Simulation summary

Q: What does PBEsol on HSE06 geometries give for the C_O–C_O complex in α-quartz SiO₂ (charge -1, spin 1/2, about C1 symmetry, nucleus: O with 2 Si at 1.60 to 1.64 Å, 2.86 Å from the atom with the most spin)?
A: The isotropic hyperfine interaction with the oxygen-17 nucleus is -11.7 MHz, the anisotropic ¹⁷O hyperfine coupling constant b (A∥ = a + 2b) is -1.87 MHz, the ¹⁷O NQCC is -4.85 MHz and the spin density integrated over the atom's Voronoi cell is 0.015 electrons.

Q: What does r2SCAN on HSE06 geometries give for Co on Ga's site in β-Ga2O3 (C2/m) (charge -1, spin 3/2, on the Ga site with 6 O at a mean 2.00 Å, about Cs symmetry, nucleus: O with 3 Ga at 1.84 to 2.03 Å and 1 Co at 2.09 Å, 2.09 Å from the atom with the most spin, mean of 3 alike) (remark: in a test radical the isotropic part was over 25% off the all-electron value)?
A: The isotropic hyperfine interaction with the oxygen-17 nucleus is -13.3 MHz and the anisotropic ¹⁷O hyperfine coupling constant b (A∥ = a + 2b) is -2.70 MHz.

Task: estimate the DD-PBE0 on HSE06 geometries result for F on O's site next to interstitial N in monoclinic HfO2 (P21/c) (charge +1, spin 1/2, on the O site with 3 Hf at a mean 2.08 Å, about C1 symmetry, nucleus: O with 4 Hf at 2.13 to 2.27 Å, 2.77 Å from the atom with the most spin) (remark: this charge is never the stable one).
Answer: isotropic hyperfine interaction with the oxygen-17 nucleus -14.1 MHz, anisotropic ¹⁷O hyperfine coupling constant b (A∥ = a + 2b) -4.61 MHz, ¹⁷O NQCC -0.86 MHz and spin density integrated over the atom's Voronoi cell 0.028 electrons

Task: estimate the HSE06 result for the Ag_Zn defect in wurtzite ZnO (P6₃mc) (charge 0, spin 1/2, about C3v symmetry, nucleus: O with 4 Zn at 1.97 Å, 4.96 Å from the atom with the most spin, mean of 3 alike).
Answer: isotropic hyperfine interaction with the oxygen-17 nucleus -2.26 MHz, anisotropic ¹⁷O hyperfine coupling constant b (A∥ = a + 2b) -1.75 MHz, ¹⁷O NQCC -0.12 MHz, η 0.45, spin density integrated over the atom's Voronoi cell 0.009 electrons and l = 1 component of the spin population in the atom's PAW sphere 0.008 electrons

Q: What does HSE06 give for the V_Hf–Hᵢ complex in HfSiO₄ (I4₁/amd) (charge 0, spin 1/2, about C1 symmetry, nucleus: O with 1 Si at 1.63 Å and 2 Hf at 2.11 to 2.29 Å, 2.82 Å from the atom with the most spin) (remark: this charge is never the stable one)?
A: The isotropic hyperfine interaction with the oxygen-17 nucleus is -4.25 MHz, the anisotropic ¹⁷O hyperfine coupling constant b (A∥ = a + 2b) is -4.20 MHz, the ¹⁷O NQCC is 3.05 MHz, the η is 0.87, the spin density integrated over the atom's Voronoi cell is 0.021 electrons and the Ns↑ − Ns↓ in the atom's PAW sphere is 0.001 electrons.

Task: estimate the HSE06 result for interstitial F in InGaZnO4 (P2/m) (Ga and Zn ordered in rows, charge +2, spin 3/2, about Cs symmetry, nucleus: O with 2 Ga at 1.84 to 2.09 Å and 1 Zn at 2.24 Å, 5.75 Å from the atom with the most spin, mean of 2 alike).
Answer: isotropic hyperfine interaction with the oxygen-17 nucleus -16.4 MHz, anisotropic ¹⁷O hyperfine coupling constant b (A∥ = a + 2b) -30.9 MHz, ¹⁷O NQCC -8.78 MHz, η 0.32, spin density integrated over the atom's Voronoi cell 0.585 electrons and Ns↑ − Ns↓ in the atom's PAW sphere 0.011 electrons

Task: estimate the HSE06 result for N on O's site in alpha-Al2O3 (R-3c) (charge 0, spin 1/2, about C2 symmetry, nucleus: O with 4 Al at 1.85 to 1.98 Å, 2.73 Å from the atom with the most spin, mean of 2 alike).
Answer: isotropic hyperfine interaction with the oxygen-17 nucleus -2.07 MHz, anisotropic ¹⁷O hyperfine coupling constant b (A∥ = a + 2b) -2.30 MHz, ¹⁷O NQCC 2.49 MHz, η 0.45, spin density integrated over the atom's Voronoi cell 0.011 electrons and l = 1 component of the spin population in the atom's PAW sphere 0.009 electrons

Task: estimate the PBEsol on HSE06 geometries result for the Zn_In–Hᵢ complex in bixbyite In₂O₃ (charge +1, spin 1/2, on the In site with 6 O at a mean 2.19 Å, about C1 symmetry, nucleus: O with 3 In at 2.16 to 2.27 Å, with the most spin).
Answer: isotropic hyperfine interaction with the oxygen-17 nucleus -22.7 MHz, anisotropic ¹⁷O hyperfine coupling constant b (A∥ = a + 2b) -79.6 MHz, ¹⁷O NQCC -6.84 MHz and spin density integrated over the atom's Voronoi cell 0.540 electrons